Calculated properties

Compound & Symmetry & System & Theory & Remark & Result & lab value \\
\hline
rearranged form of bare β-Ga2O3(010), after replacing 2.9 O per nm² by S & - & reaction O(surface) + 1/2 S2(g) → S(surface) + 1/2 O2(g), surface area of 1.37 nm² per cell & HSE06//r2SCAN+rVV10 & not checked against measurements & mean differential reaction energy over the range from zero to this coverage 0.39 eV & - \\
bare Ru(0001) versus methylated amorphous SiO2 (a model of SiOCH), with 2.8 Si-CH3 and 1.4 OH per nm² & - & initial uptake of tricarbonyl(2,3-dimethylbutadiene)ruthenium after the inhibitor butanal (100 Pa; a layer with a one-molecule gap in each cell wherever it stays), precursor at 10 Pa & transition-state theory on rev-vdW-DF2//r2SCAN+rVV10 (no better than guessing on published processes) & this method missed its lab check on sticking probabilities; first steps on ideal surfaces, not a film's selectivity; one patch of a glass that a learned potential made; the limits are for a further step that takes 1 s or no time; the slab may have a lower form; this approach missed its lab check on selectivity; uptake on Ru(0001) may be too high; uptake on SiOCH may be too low & lower bound on log10 of the ratio of uptake rates, Ru(0001) to SiOCH, at 250 °C 12.6; lower bound on log10 of the ratio of uptake rates, Ru(0001) to SiOCH, at 350 °C 11.4; upper limit of the common logarithm of the uptake rate on Ru(0001) divided by that on SiOCH, 250 °C 15.0; upper limit of the common logarithm of the uptake rate on Ru(0001) divided by that on SiOCH, 350 °C 13.9 & - \\
zinc-blende CdS & - & substitutional Cl impurity at the S site, dopant-favourable growth limit, (Δμ_Cl, Δμ_S) = (-2.06, -1.61) eV with respect to the elements & r2SCAN with HSE06 band edges + a hydrogenic model with r2SCAN's band mass & not checked against measurements & defect formation energy of the 0 charge state for EF at the valence band edge 0.62 eV & - \\
the aqueous equilibrium [Ni(H2O)6]²⁺ + C4H4O5²⁻ ⇌ [Ni(C4H4O5)(H2O)5] + H2O & - & ligand, in any protonation state: L-malate & ωB97M-V/C-PCM//B3LYP-D4 with no outer waters & the same calculation in ωB97M-V/SMD missed its lab check & log K for binding at 25 °C 19.6 & - \\
non-crystalline In-Zn oxide of metal composition In:Zn = 1:1 & - & O atom (bonded to 2 In and 2 Zn at 1.94 to 2.34 Å), no defects, quench #3 & HSE06 on r2SCAN geometries & such values missed their lab check; a learned potential made the glass & ¹⁷O QCC (C_Q) -1.98 MHz & - \\
Se-substitutional S in freestanding ML 1T-SnSe2 & - & - & rev-vdW-DF2 & not checked against measurements & formation energy when neutral (from α-S and solid Se) -0.13 eV & - \\
amorphous In-Ga-Zn oxide (In:Ga:Zn = 1:3:6) & - & Zn atom (bonded to 4 O at 1.97 to 2.02 Å), defect-free, quenched sample 2 & LAK on r2SCAN geometries & such values missed their lab check; a learned potential made the glass & ⁶⁷Zn quadrupolar coupling constant C_Q 17.3 MHz & - \\
gaseous AlH(NH3)⁺ & - & doublet, cation of: amminehydridoaluminium & ωB97X-D3(BJ) & - & E_ZPE 1.213 eV; ω_min (harmonic) 92 cm-1; highest vibrational frequency in the harmonic approximation 3537 cm-1 & - \\
inner-sphere complexation of [Co(H2O)6]²⁺ with Cl⁻ in water to give [CoCl(H2O)5]⁺ and H2O & - & - & ωB97M-V/SMD//B3LYP-D4 with 12 explicit outer waters & this method missed its lab check; the method's mean absolute error on like measurements is 1.8 log units & log K for binding at 25 °C 1.1; standard free energy of reaction (ΔG°_r, 25 °C) -6.4 kJ mol⁻¹ & - \\
wurtzite ZnO & P63mc & averaged over directions & r2SCAN + Boltzmann transport (3- and 4-phonon and isotope scattering) & not checked against measurements & 200 K lattice thermal conductivity 82.9 W/mK; 300 K lattice thermal conductivity 48.1 W/mK; 400 K lattice thermal conductivity 33.1 W/mK; 600 K lattice thermal conductivity 19.7 W/mK & thermal conductivity = 0.54 W/(cm K), or 54 W/(m K) (wurtzite, approximate value) \\
amorphous In-Ga-Zn-O (In:Ga:Zn = 3:2:1) & - & O atom (bonded to 1 In, 2 Ga and 1 Zn; 3.64 Å from the defect) at interstitial H (charge -1; as a hydroxyl; nearest metals Zn at 2.6 Å, Ga at 2.6 Å, In at 2.8 Å, Ga at 2.9 Å and Zn at 3.3 Å) & r2SCAN meta-GGA & such values missed their lab check; a learned potential made the glass; metals trap two of the electrons, and in HSE06 such forms are almost never as stable as charge +1; includes a lasting rearrangement of the glass & ¹⁷O QCC (C_Q) 3.09 MHz; electric-field-gradient (EFG) asymmetry η 0.33 & - \\
methylated amorphous SiO2 (a model of SiOCH), with 2.8 Si-CH3 and 1.4 OH per nm², carrying the product of O-H* + MoOF4 → O-MoOF3* + HF & - & reaction MoOF3* + H2 → MoHOF2* + HF, 1.45 nm² cell, gas at 10 Pa & transition-state theory on r2SCAN+rVV10 & not checked against measurements; one patch of a glass that a learned potential made; the reference surface relaxed to a lower form; the slab may have a lower form & common logarithm of the net per-site reaction rate in s⁻¹ at 150 °C, competition from other reactions ignored -15.0; common logarithm of the net per-site reaction rate in s⁻¹ at 250 °C, competition from other reactions ignored -11.6; common logarithm of the net per-site reaction rate in s⁻¹ at 350 °C, competition from other reactions ignored -9.4; common logarithm of the net per-site reaction rate in s⁻¹ at 450 °C, competition from other reactions ignored -7.7 & - \\
gaseous BMe2(NH2) & - & name: aminodimethylborane & PBE0-D3(BJ)//ωB97X-D3(BJ) & not checked against measurements & first adiabatic ionization energy 9.46 eV & - \\
bare W(110) & - & reaction Mo(CO)6 → Mo(CO)5* + CO* at a full inhibitor layer of trichloro(propyl)silane (bound by Si(nPr)Cl3 → SiC3H7* + 3 Cl*; 1.3 per nm²), 1.48 nm² cell & rev-vdW-DF2//r2SCAN+rVV10 & not checked against measurements; an unconfirmed saddle; the inhibitors move aside, over an unknown barrier & apparent barrier (transition state vs. separated reactants) -2.56 eV; ΔE‡ (from the adsorbed state) 0.37 eV; shift of the transition-state energy by the inhibitor, inhibited less uninhibited surface, each at its best site 2.29 eV & - \\
bixbyite In2O3 & - & substitutional Rh impurity at the In site, Wyckoff 8a site, 6-fold coordinated by O, mean neighbour distance 2.18 Å & DD-RSH-CAM & - & FWHM at 300 K of the luminescence from hole capture by a centre of charge 0 0.56 eV & - \\
Hf0.5Zr0.5O2 in the tetragonal P42/nmc structure with Fe replacing 6.25% of the cations, charge-balanced by vacancies on 1.56% of the O sites & - & zero pressure, one Hf15Zr15Fe2O63 SQS & HSE06 on r2SCAN+rVV10 geometries & not checked against measurements & E_HOMO − E_HOMO(polar Pca2_1 phase), anion-aligned -0.06 eV; CBM relative to the polar Pca21 phase's CBM, anion-aligned 0.34 eV & - \\